When substitutional beryllium on the carbon site in 4H-silicon carbide (4H phase, carbon k position, q = -2, 1×10²⁶ defects/m³, no scattering by free electrons or holes) is calculated with r2SCAN + T-matrix and Boltzmann transport (remark: this method missed its lab check on dopants that give free carriers; the defect's scattering is probably a little low; the change in the bonds probably reaches beyond the atoms calculated), the mean phonon-defect scattering rate (2 THz) is 0.14 ns⁻¹, the mean phonon-defect scattering rate (3 THz) is 0.69 ns⁻¹, the mean phonon-defect scattering rate (4 THz) is 2.3 ns⁻¹, the mean phonon-defect scattering rate (6 THz) is 18 ns⁻¹, the mean phonon-defect scattering rate (8 THz) is 120 ns⁻¹ and the mean phonon-defect scattering rate (12 THz) is 110 ns⁻¹.

When the hydrogen interstitial in ZnInGaO4 (indium gallium zinc oxide) (space group R3m, no. 160) (ordered host, 1×10²⁰ defects per cm³ in charge state +1, excluding free-carrier scattering) is calculated with r2SCAN + T-matrix and Boltzmann transport (remark: this method missed its lab check on dopants that give free carriers; the defect's scattering is probably a little low; the real, disordered material conducts heat much less well; rough, as an atom is too loosely held to be harmonic), the mean phonon-defect scattering rate (0.5 THz) is 0.078 ns⁻¹, the mean phonon-defect scattering rate (1 THz) is 1.2 ns⁻¹, the mean phonon-defect scattering rate (1.5 THz) is 10 ns⁻¹, the mean phonon-defect scattering rate (2 THz) is 62 ns⁻¹, the mean phonon-defect scattering rate (3 THz) is 72 ns⁻¹ and the mean phonon-defect scattering rate (4 THz) is 62 ns⁻¹.

When substitutional hydrogen on the nitrogen site in BN (boron nitride) (space group F-43m, no. 216) (q = -2, H relaxed into a vacancy–H_i-like complex, phonon–electron scattering omitted, n_def = 1 × 10^20 cm^-3) is calculated with r2SCAN + T-matrix and Boltzmann transport (remark: this method missed its lab check on dopants that give free carriers; the defect's scattering is probably a little low), the mean phonon-defect scattering rate (3 THz) is 0.47 ns⁻¹, the mean phonon-defect scattering rate (4 THz) is 1.6 ns⁻¹, the mean phonon-defect scattering rate (6 THz) is 8.7 ns⁻¹, the mean phonon-defect scattering rate (8 THz) is 30 ns⁻¹, the mean phonon-defect scattering rate (12 THz) is 140 ns⁻¹ and the mean phonon-defect scattering rate (16 THz) is 160 ns⁻¹.

We ran PBEsol (partly with r2SCAN force constants) + T-matrix and Boltzmann transport on a substitutional rhenium dopant in Ge (germanium) (1E20 defects/cc, defect charge -1, free-carrier scattering off) (remark: the same calculation in r2SCAN missed its lab check on dopants that give free carriers; the host's gap nearly or wholly closes in this functional) and found that its mean phonon-defect scattering rate (0.5 THz) is 0.063 ns⁻¹, its mean phonon-defect scattering rate (1 THz) is 1.8 ns⁻¹, its mean phonon-defect scattering rate (1.5 THz) is 65 ns⁻¹, its mean phonon-defect scattering rate (2 THz) is 90 ns⁻¹, its mean phonon-defect scattering rate (3 THz) is 58 ns⁻¹ and its mean phonon-defect scattering rate (4 THz) is 15 ns⁻¹.

We ran r2SCAN + T-matrix and Boltzmann transport on a substitutional magnesium dopant in Si (silicon) (1E20 defects/cc, defect charge -2, free-carrier scattering off) (remark: this method missed its lab check on dopants that give free carriers) and found that its mean phonon-defect scattering rate (1 THz) is 0.18 ns⁻¹, its mean phonon-defect scattering rate (1.5 THz) is 0.96 ns⁻¹, its mean phonon-defect scattering rate (2 THz) is 3.6 ns⁻¹, its mean phonon-defect scattering rate (3 THz) is 160 ns⁻¹, its mean phonon-defect scattering rate (4 THz) is 200 ns⁻¹ and its mean phonon-defect scattering rate (6 THz) is 110 ns⁻¹.

When substitutional beryllium on the gallium site in GaAs (gallium(III) arsenide) (1E20 defects/cc, defect charge -1, free-carrier scattering off) is calculated with PBEsol (partly with r2SCAN force constants) + T-matrix and Boltzmann transport (remark: the same calculation in r2SCAN missed its lab check on dopants that give free carriers; the defect's scattering is probably a little low), the mean phonon-defect scattering rate (0.5 THz) is 0.013 ns⁻¹, the mean phonon-defect scattering rate (1 THz) is 0.25 ns⁻¹, the mean phonon-defect scattering rate (1.5 THz) is 2.0 ns⁻¹, the mean phonon-defect scattering rate (2 THz) is 12 ns⁻¹, the mean phonon-defect scattering rate (3 THz) is 54 ns⁻¹ and the mean phonon-defect scattering rate (4 THz) is 21 ns⁻¹.

We ran r2SCAN + T-matrix and Boltzmann transport on the Ga vacancy in beta-gallium(III) oxide (tetrahedrally coordinated Ga site, charge state -3, free-carrier scattering neglected, defect concentration 1 × 10²⁰ cm⁻³) (remark: this method missed its lab check on dopants that give free carriers; the defect's scattering is probably a little low; the change in the bonds probably reaches beyond the atoms calculated; the longest shear waves are probably too slow; a lower structure may have been missed; this charge state may not be the stable one) and found that its mean phonon-defect scattering rate (1 THz) is 1.6 ns⁻¹.

We ran PBEsol (partly with r2SCAN force constants) + T-matrix and Boltzmann transport on Na on C's site in C (space group Fd-3m) (charge +1, 2 unpaired electrons, no free-carrier scattering, 1e20 defects/cm³) (remark: the same calculation in r2SCAN missed its lab check on dopants that give free carriers; leaves out scattering by the defect's spin or reorientation; rough, as its spin state depends on the k-points; sensitive to a small gap between the defect's levels) and found that its mean phonon-defect scattering rate (4 THz) is 6.3 ns⁻¹, its mean phonon-defect scattering rate (6 THz) is 540 ns⁻¹, its mean phonon-defect scattering rate (8 THz) is 33 ns⁻¹, its mean phonon-defect scattering rate (12 THz) is 58 ns⁻¹, its mean phonon-defect scattering rate (16 THz) is 150 ns⁻¹ and its mean phonon-defect scattering rate (24 THz) is 130 ns⁻¹.

When the silicon interstitial in zinc blende boron phosphide (space group F-43m, no. 216) (neutral charge state, defect density 1×10²⁰ cm⁻³) is calculated with HSE06 (partly with r2SCAN force constants) + T-matrix and Boltzmann transport (remark: the same calculation in r2SCAN missed its lab check; from a small supercell, whose images affect the defect strongly), the mean phonon-defect scattering rate (1.5 THz) is 0.13 ns⁻¹, the mean phonon-defect scattering rate (2 THz) is 0.45 ns⁻¹, the mean phonon-defect scattering rate (3 THz) is 3.2 ns⁻¹, the mean phonon-defect scattering rate (4 THz) is 22 ns⁻¹, the mean phonon-defect scattering rate (6 THz) is 180 ns⁻¹ and the mean phonon-defect scattering rate (8 THz) is 160 ns⁻¹.

When substitutional nickel on the aluminum site in AlN (aluminum nitride) (neutral defect with 3 unpaired electrons, concentration 1 × 10²⁰ cm⁻³) is calculated with PBEsol (partly with r2SCAN force constants) + T-matrix and Boltzmann transport (remark: the same calculation in r2SCAN missed its lab check; leaves out scattering by the defect's spin or reorientation), the mean phonon-defect scattering rate (2 THz) is 0.37 ns⁻¹, the mean phonon-defect scattering rate (3 THz) is 2.9 ns⁻¹, the mean phonon-defect scattering rate (4 THz) is 23 ns⁻¹, the mean phonon-defect scattering rate (6 THz) is 140 ns⁻¹, the mean phonon-defect scattering rate (8 THz) is 81 ns⁻¹ and the mean phonon-defect scattering rate (12 THz) is 84 ns⁻¹.

We ran r2SCAN + T-matrix and Boltzmann transport on the copper interstitial in GaP (gallium(III) phosphide) (1E20 defects/cc, defect charge +1, free-carrier scattering off) (remark: this method missed its lab check on dopants that give free carriers; the defect's scattering is probably a little low) and found that its mean phonon-defect scattering rate (0.5 THz) is 0.015 ns⁻¹, its mean phonon-defect scattering rate (1 THz) is 0.54 ns⁻¹, its mean phonon-defect scattering rate (1.5 THz) is 17 ns⁻¹, its mean phonon-defect scattering rate (2 THz) is 180 ns⁻¹ and its mean phonon-defect scattering rate (3 THz) is 57 ns⁻¹.

We ran PBEsol (partly with r2SCAN force constants) + T-matrix and Boltzmann transport on substitutional chromium on the boron site in cubic boron arsenide (neutral defect with 3 unpaired electrons, concentration 1 × 10²⁰ cm⁻³) (remark: the same calculation in r2SCAN missed its lab check; leaves out scattering by the defect's spin or reorientation; from a small supercell, whose images affect the defect strongly; rough, as an atom is too loosely held to be harmonic) and found that its mean phonon-defect scattering rate (1.5 THz) is 49 ns⁻¹, its mean phonon-defect scattering rate (2 THz) is 30 ns⁻¹, its mean phonon-defect scattering rate (3 THz) is 120 ns⁻¹, its mean phonon-defect scattering rate (4 THz) is 150 ns⁻¹, its mean phonon-defect scattering rate (6 THz) is 81 ns⁻¹ and its mean phonon-defect scattering rate (8 THz) is 68 ns⁻¹.